Calculated properties

Cr2AuSe4 in Fd-3m
functional: PET-OMat-S (machine-learned potential)
remark: without LO-TO splitting
highest Γ-point phonon frequency: 273 cm-1